Simulation summary

EtSH adsorbed on a free monolayer of MoS2, with one top S in 16 missing, coverage 0.72 per nm², intact / HSE06-D3//r2SCAN+rVV10 (remark: not checked against measurements) / adsorption energy (negative if bound): -1.05 eV
[Mn(C$_{6}$H$_{4}$N$_{3}$)(H$_{2}$O)$_{5}$]⁺ in aqueous solution, octahedral, sextet, ligand bound by 1 ring N; ligand, in any protonation state: benzotriazole / ωB97M-V/SMD//B3LYP-D4 with no outer waters (remark: a structure keeps a stray imaginary mode) / Wiberg bond order from Mn to the ligand's ring N: 0.20 / lowest Wiberg bond order from Mn to water: 0.14 / highest Wiberg bond order from Mn to water: 0.16